{"formula": "bare Ni(111)", "case": "Cl atom (in Cl4Mo; bonded to Mo, and to Ni of the surface; one of 2 alike) of the adsorbed product of the step MoCl5 → MoCl4* + Cl*, coverage 1.20 per nm²", "xc": "r²SCAN+rVV10", "remark": "the product may have lower forms", "bonded Cl–Mo distance [Å]": 2.43, "r(Cl_ads–Ni_surf) [Å]": 2.30, "height along the surface normal, measured from the adsorbate-free slab's topmost heavy atom [Å]": 2.4}